Q: What does DFT (r2SCAN) give for the (10-17) face of Y2CTe (R-3m)?
A: The surface energy is 0.80 J/m2.

Q: What does DFT (r2SCAN) give for the (211) face of intermetallic Hf2OsRh (Fm-3m)?
A: The surface energy is 2.24 J/m2.

Q: What does DFT (r2SCAN) give for the (201) surface of CaNi3Al2 (Cmmm) (no spin)?
A: The surface energy is 1.45 J/m2.

Task: estimate the DFT (r2SCAN) result for the (011) face of calcium zinc silicide Ca2Zn5Si (Amm2).
Answer: surface energy 0.95 J/m2

Q: What does DFT (r2SCAN) give for the (010) face of PtSi15C16 (Cm)?
A: The surface energy is 2.45 J/m2.

Q: What does r²SCAN+rVV10 give for the (001) face of calcium tin selenide CaSnSe2 (P4/mmm)?
A: The surface energy is 0.46 J/m2.

Task: estimate the DFT (r2SCAN) result for the (001) face of strontium manganese arsenide SrMn2As2 (I4/mmm) (remark: may be polar).
Answer: surface energy 1.25 J/m2

Task: estimate the DFT (r2SCAN) result for the (112) surface of Sr4Hf3TiO12 (P-1).
Answer: surface energy 1.39 J/m2

Task: estimate the DFT (r2SCAN) result for the (100) face of cadmium iron oxide CdFeO3 (Pnma).
Answer: surface energy 0.89 J/m2

Task: estimate the DFT (r2SCAN) result for the (110) surface of HfZrN2 (P4/mmm).
Answer: surface energy 1.63 J/m2

Task: estimate the r²SCAN+rVV10 result for the (101) surface of Cs3Mg2Cl7 (I4/mmm).
Answer: surface energy 0.32 J/m2

Q: What does DFT (r2SCAN) give for the (120) face of yttrium aluminum molybdenum oxide Y16Al15MoO48 (P-1)?
A: The surface energy is 1.65 J/m2.